Calculated properties

tetragonal Fe₂Pd₉Pt (P4/mmm) (lattice fixed to that of Fe₂PtNi₉) was studied in GGA-PBE, where its density of states N(E) averaged over approximately E_F ± 0.4 eV equals 0.921 states/eV per atom, its DOS spin polarization near E_F equals -17.31 % and its maximum local spin moment equals 2.906 μ_B.
Within GGA-PBEsol, tetragonal N₆Nb₂Ti₃Zr (P4/mmm) (+1.5% uniaxial deformation along [100]) is found to have a density of states N(E) averaged over approximately E_F ± 0.4 eV of 0.434 states/eV per atom, a strain-induced change in total energy of 2.724 meV atom⁻¹ and a uniaxial tensile stress (negative in compression) of 5.833 GPa.
Within revPBE, CuGaSi (P4/nmm) (remark: doubtful) is found to have a density of states N(E) averaged over approximately E_F ± 0.4 eV of 0.280 states/eV per atom.
Within PBE+D3(BJ), trigonal NbSeTe (P3m1) (+2.25% biaxial strain in (0001), no Poisson relaxation) (remark: doubtful) is found to have a density of states N(E) averaged over approximately E_F ± 0.4 eV of 0.761 states/eV per atom.
TaNb3Se8 (P2/m) (+1.5% uniaxial strain along [100], other dimensions held) was studied in LDA, where its density of states N(E) averaged over approximately E_F ± 0.4 eV equals 0.626 states/eV per atom.
Within GGA-PBE, orthorhombic MoSi₈Ti₃ (C222) (+0.5% biaxial strain parallel to (001)) is found to have a density of states N(E) averaged over approximately E_F ± 0.4 eV of 0.317 states/eV per atom.
monoclinic NbSi₄Ti (C2/m) (+1.5% biaxial strain parallel to (001)) was studied in rSCAN, where its density of states N(E) averaged over approximately E_F ± 0.4 eV equals 0.394 states/eV per atom.
Within GGA-PBEsol, monoclinic NbSi₈TaTi₂ (Pm) is found to have a density of states N(E) averaged over approximately E_F ± 0.4 eV of 0.402 states/eV per atom.
Within PBE+D3(BJ), hexagonal ClNbP (P6̄m2) (P = 3 GPa) is found to have a density of states N(E) averaged over approximately E_F ± 0.4 eV of 0.611 states/eV per atom.
Mo3Si5C8 (P3m1) (+1% biaxial strain in the (10-10) plane) was studied in PW91, where its density of states N(E) averaged over approximately E_F ± 0.4 eV equals 0.403 states/eV per atom.
monoclinic CGe₅Si₅Sn (Pm) (-2% uniaxial deformation along [100]) was studied in GGA-PBEsol, where its density of states N(E) averaged over approximately E_F ± 0.4 eV equals 0.126 states/eV per atom, its strain-induced change in total energy equals 3.186 meV atom⁻¹ and its uniaxial tensile stress (negative in compression) equals -2.440 GPa.
Co2Al5 (P63/mmc) was studied in LAK, where its density of states N(E) averaged over approximately E_F ± 0.4 eV equals 0.252 states/eV per atom.
Within GGA-PBEsol, orthorhombic ordered Sn₁.₅Ge₀.₅C (Cmc2₁) is found to have a density of states N(E) averaged over approximately E_F ± 0.4 eV of 0.278 states/eV per atom.
Within GGA-PBEsol, monoclinic HfN₃Zr₂ (P2/m) (-0.75% biaxial strain parallel to (001)) is found to have a density of states N(E) averaged over approximately E_F ± 0.4 eV of 0.314 states/eV per atom.
orthorhombic S₈VW₃ (Pmm2) (P = 8 GPa) was studied in GFN1-xTB (tight binding), where its density of states N(E) averaged over approximately E_F ± 0.4 eV equals 0.341 states/eV per atom.
trigonal HfN₂Ta (P3m1) was studied in r²SCAN, where its density of states N(E) averaged over approximately E_F ± 0.4 eV equals 0.538 states/eV per atom.
Within GGA-PBEsol, orthorhombic CGe₃Pb₂Si₂ (Cmm2) is found to have a density of states N(E) averaged over approximately E_F ± 0.4 eV of 0.098 states/eV per atom.
Within AM05, trigonal Hf₂N₆TaZr₃ (P3m1) (-4.5% biaxial strain in (0001), no Poisson relaxation) is found to have a density of states N(E) averaged over approximately E_F ± 0.4 eV of 0.284 states/eV per atom, a strain-induced change in total energy of 108.5 meV atom⁻¹ and a mean in-plane normal stress in the tension-positive convention of -37.51 GPa.
Within GGA-PBEsol, tetragonal IrNi₃Si₈ (P4/mmm) is found to have a density of states N(E) averaged over approximately E_F ± 0.4 eV of 0.216 states/eV per atom.
Within LAK, orthorhombic GeSiW (Amm2) (uniaxially strained by +2% along [010], zero transverse strain) (remark: doubtful) is found to have a density of states N(E) averaged over approximately E_F ± 0.4 eV of 0.120 states/eV per atom.
tetragonal B₂SiV₅ (I4/mcm) (+0.8% biaxial strain parallel to (100)) was studied in GGA-PBEsol, where its density of states N(E) averaged over approximately E_F ± 0.4 eV equals 0.475 states/eV per atom, its strain-induced change in total energy equals 2.319 meV atom⁻¹ and its mean in-plane normal stress in the tension-positive convention equals 4.201 GPa.
Within LDA, trigonal HfN₃TaTi (P3̄m1) (-0.75% biaxial strain parallel to (0001)) is found to have a density of states N(E) averaged over approximately E_F ± 0.4 eV of 0.369 states/eV per atom and a mean in-plane normal stress in the tension-positive convention of -3.985 GPa.
MgSn2O3 (Cmc21) (on the lattice of MgZn2O3) was studied in GGA-PBE, where its density of states N(E) averaged over approximately E_F ± 0.4 eV equals 0.178 states/eV per atom.
Within GGA-PBE, orthorhombic NbO₈Ti₃ (C222) (+0.5% biaxial strain parallel to (001)) (remark: doubtful) is found to have a density of states N(E) averaged over approximately E_F ± 0.4 eV of 0.351 states/eV per atom and a DOS spin polarization near E_F of 24.30 %.
TaWMo2Se8 (Pmm2) was studied in vdW-DF-cx, where its density of states N(E) averaged over approximately E_F ± 0.4 eV equals 0.241 states/eV per atom.
monoclinic Pt₃Si₅Ti₂Zr₂ (C2) was studied in SCAN, where its density of states N(E) averaged over approximately E_F ± 0.4 eV equals 0.571 states/eV per atom.
TaMo2ReS8 (Pmm2) was studied in vdW-DF-C09, where its density of states N(E) averaged over approximately E_F ± 0.4 eV equals 0.369 states/eV per atom.
Within PBE+D3(BJ), trigonal Hf₂Se₁₀Ta₂Ti (P3m1) is found to have a density of states N(E) averaged over approximately E_F ± 0.4 eV of 0.355 states/eV per atom.
Within GGA-PBE, orthorhombic InTl (Imma) is found to have a density of states N(E) averaged over approximately E_F ± 0.4 eV of 0.535 states/eV per atom and a total energy with respect to the R3̄m-ordered phase of 1.047 meV atom⁻¹.
orthorhombic O₄TaTi (Pmn2₁) (-1% biaxial strain parallel to (100)) was studied in LAK, where its density of states N(E) averaged over approximately E_F ± 0.4 eV equals 0.368 states/eV per atom, its DOS spin polarization near E_F equals 47.90 % and its maximum local spin moment equals 0.488 μ_B.
Within vdW-DF-cx, monoclinic O₄VW (P2₁/c) (non-spin-polarized) is found to have a density of states N(E) averaged over approximately E_F ± 0.4 eV of 0.553 states/eV per atom and a ΔE with respect to the FM-initialized state of 21.65 meV per V atom.
Within rev-vdW-DF2, orthorhombic MoS₈Ta₂Ti (Pmm2) (+1% biaxial strain parallel to (010)) is found to have a density of states N(E) averaged over approximately E_F ± 0.4 eV of 0.634 states/eV per atom, a strain-induced change in total energy of 2.571 meV atom⁻¹ and a mean in-plane normal stress in the tension-positive convention of 2.256 GPa.